gaseous SiHCl2Br (name: bromodichlorosilane) was studied in binary-encounter-Bethe (BEB) theory on G0W0 levels//ωB97X-D3(BJ) (remark: not checked against measurements), where its total electron ionization cross section at 100 eV equals 13.1 Å², its total electron ionization cross section at 200 eV equals 9.95 Å², its total electron ionization cross section at 500 eV equals 5.61 Å² and its total electron ionization cross section at 1000 eV equals 3.34 Å².